Simulation summary

Calculations on a (0001)-oriented surface of magnesium zirconium carbide (MgZr3C2) (P63/mmc) with RPBE yield a RPBE-calculated hydrogen adsorption energy ΔE_H* of -1.199 eV.
With RPBE, we obtain for the (10-10) surface of Hf4NbN5 (P-6m2) (slab: large) a RPBE-calculated hydrogen adsorption energy ΔE_H* of -0.95 eV, a RPBE-calculated sulfur adsorption energy ΔE_S* of -2.87 eV and a ΔE_H* − ΔE_S* (RPBE) of 1.92 eV.
Calculations on the (110) surface of Ti3O3N2 (Cmcm) with RPBE yield a RPBE-calculated hydrogen adsorption energy ΔE_H* of -0.26 eV.
With RPBE, we obtain for the (001) surface of ZrTaN (P4/nmm) a RPBE-calculated hydrogen adsorption energy ΔE_H* of 0.267 eV.
With RPBE, we obtain for a (010)-oriented surface of zirconium iron silicide (Zr3Fe2Si3) (Cmcm) a RPBE-calculated hydrogen adsorption energy ΔE_H* of -0.33 eV.
With RPBE, we obtain for a (010)-oriented surface of barium cobalt oxide (BaCoO2) (Cmcm) a RPBE-calculated hydrogen adsorption energy ΔE_H* of 0.07 eV, a RPBE-calculated oxygen adsorption energy ΔE_O* of 0.93 eV and a ΔE_H* − ΔE_O* (RPBE) of -0.86 eV.
Calculations on a (001)-oriented surface of Mn-Fe-Sn compound Mn2FeSn3 (Cmmm) with RPBE yield a RPBE-calculated hydrogen adsorption energy ΔE_H* of -0.47 eV, a RPBE-calculated nitrogen adsorption energy ΔE_N* of -0.62 eV and a ΔE_H* − ΔE_N* (RPBE) of 0.15 eV.
With RPBE, we obtain for Ni3Si4 (C2/m) a RPBE-calculated hydrogen adsorption energy ΔE_H* of -0.20 eV and a ΔE_H* − ΔE_S* (RPBE) of 0.63 eV.
With RPBE, we obtain for a (112)-oriented surface of tantalum copper germanide (TaCuGe2) (P4/nmm) a RPBE-calculated hydrogen adsorption energy ΔE_H* of -0.42 eV, a RPBE-calculated chlorine adsorption energy ΔE_Cl* of -1.47 eV and a ΔE_H* − ΔE_Cl* (RPBE) of 1.05 eV.
With RPBE, we obtain for a (11-1)-oriented surface of vanadium selenide (V5Se8) (C2/m) a RPBE-calculated hydrogen adsorption energy ΔE_H* of 0.55 eV, a RPBE-calculated chlorine adsorption energy ΔE_Cl* of -0.28 eV and a ΔE_H* − ΔE_Cl* (RPBE) of 0.83 eV.
With RPBE, we obtain for the (10-10) surface of Au2Sn3 (P63/mmc) a RPBE-calculated hydrogen adsorption energy ΔE_H* of 0.37 eV.
With RPBE, we obtain for the (100) surface of HfZr3BN3 (Pm-3m) a RPBE-calculated hydrogen adsorption energy ΔE_H* of -0.27 eV, a RPBE-calculated adsorption energy E_ads for OH of -1.28 eV and a DFT-RPBE adsorption energy of atomic hydrogen minus that of OH of 1.01 eV.